DFT results

When Cd_Si in low quartz (silicon dioxide) (charge -1, spin 1/2, about C1 symmetry, nucleus: O with 1 Si at 1.57 Å and 1 Cd at 2.05 Å, 2.97 Å from the atom with the most spin) is calculated with DD-PBE0 on HSE06 geometries (remark: the sign means little, as η is near 1), the eQV_zz/h at the ¹⁷O nucleus is 3.13 MHz.

When the (N_O + Al_Hf) complex in HfO2 (hafnium dioxide) in Pca2_1 (charge -1, spin 1/2, on the O site with 3 Hf at a mean 2.10 Å, about C1 symmetry, nucleus: O with 1 Al at 1.99 Å and 2 Hf at 2.01 to 2.12 Å, 2.63 Å from the atom with the most spin) is calculated with PBEsol on HSE06 geometries (remark: the electron may be partly the host's own; the sign means little, as η is near 1), the eQV_zz/h at the ¹⁷O nucleus is 1.23 MHz.

We ran r2SCAN on HSE06 geometries on Y on Al's site next to Zn on Al's site in alpha-Al2O3 in R-3c (charge +1, spin 1, about C1 symmetry, nucleus: O with 4 Al at 1.88 to 2.04 Å, 2.45 Å from the atom with the most spin) and found that its eQV_zz/h at the ¹⁷O nucleus is -1.16 MHz and its N↑ − N↓ in the atom's Voronoi cell is 0.160 electrons.

We ran r2SCAN on HSE06 geometries on the (Si_Hf + Al_Zr) complex in HfZrO4 (HZO) in Pc (polar orthorhombic phase, Hf and Zr in alternate (001) planes, charge 0, spin 1/2, about C1 symmetry, nucleus: O with 1 Si at 1.86 Å, 1 Hf at 2.10 Å and 1 Zr at 2.25 Å, 2.23 Å from the atom with the most spin) (remark: a lower, rearranged state exists) and found that its eQV_zz/h at the ¹⁷O nucleus is -3.11 MHz and its N↑ − N↓ in the atom's Voronoi cell is 0.256 electrons.

We ran HSE06 on F on O's site next to a vacancy of O in HfSiO4 in I41/amd (charge 0, spin 1/2, about Cs symmetry, nucleus: O with 1 Si at 1.63 Å and 2 Hf at 2.12 to 2.25 Å, 3.03 Å from the atom with the most spin, mean of 2 alike) (remark: this charge is never the stable one; the sign means little, as η is near 1) and found that its eQV_zz/h at the ¹⁷O nucleus is -2.89 MHz and its electric field gradient asymmetry parameter is 0.99.

We ran r2SCAN on HSE06 geometries on the (N_O + Ga_Zr) complex in m-zirconium oxide (charge -1, spin 1/2, on the O site with 3 Zr at a mean 2.09 Å, about C1 symmetry, nucleus: O with 3 Zr at 2.05 to 2.17 Å, 2.8 Å from the atom with the most spin) (remark: this charge is never the stable one) and found that its eQV_zz/h at the ¹⁷O nucleus is 0.65 MHz and its N↑ − N↓ in the atom's Voronoi cell is 0.037 electrons.

When Fe on Ga's site next to Mg on Ga's site in beta-Ga2O3 in C2/m (charge +1, spin 3/2, on the Ga site with 6 O at a mean 2.00 Å and the Ga site with 6 O at a mean 2.00 Å, about C1 symmetry, nucleus: O with 1 Fe at 1.83 Å and 2 Ga at 1.91 to 2.05 Å, 1.83 Å from the atom with the most spin) is calculated with r2SCAN on HSE06 geometries (remark: the ground state is unsure), the eQV_zz/h at the ¹⁷O nucleus is -5.56 MHz and the N↑ − N↓ in the atom's Voronoi cell is 0.103 electrons.

We ran r2SCAN on HSE06 geometries on the (Mg_Ti + F_O) complex in rutile titania (charge 0, spin 1/2, about C1 symmetry, nucleus: O with 3 Ti at 1.93 to 2.00 Å, 2.71 Å from the atom with the most spin, mean of 2 alike) (remark: this charge is never the stable one) and found that its eQV_zz/h at the ¹⁷O nucleus is 1.23 MHz and its N↑ − N↓ in the atom's Voronoi cell is 0.029 electrons.

We ran DD-PBE0 on HSE06 geometries on the (Vac_Y + Vac_O) complex in cubic yttrium(III) oxide (charge 0, spin 1/2, on the Y site with 6 O at a mean 2.28 Å, about C1 symmetry, nucleus: O with 3 Y at 2.12 to 2.22 Å, 3.28 Å from the atom with the most spin) (remark: this charge is never the stable one; the sign means little, as η is near 1) and found that its eQV_zz/h at the ¹⁷O nucleus is -1.39 MHz.

We ran r2SCAN on HSE06 geometries on N on O's site next to N on O's site in rutile GeO2 in P42/mnm (charge 0, spin 1, about C2h symmetry, nucleus: O with 3 Ge at 1.88 to 1.90 Å, 2.69 Å from the atom with the most spin, mean of 4 alike) and found that its eQV_zz/h at the ¹⁷O nucleus is 7.61 MHz and its N↑ − N↓ in the atom's Voronoi cell is 0.013 electrons.

When Ag_Ti in tetragonal strontium titanium oxide in I4/mcm (charge 0, spin 1/2, about C1 symmetry, nucleus: O with 1 Ti at 1.96 Å, 1 Ag at 1.99 Å and 3 Sr at 2.62 to 2.82 Å, 1.99 Å from the atom with the most spin) is calculated with r2SCAN on HSE06 geometries (remark: this charge is never the stable one; some of the distortion may be the host's own), the eQV_zz/h at the ¹⁷O nucleus is -7.50 MHz and the N↑ − N↓ in the atom's Voronoi cell is 0.032 electrons.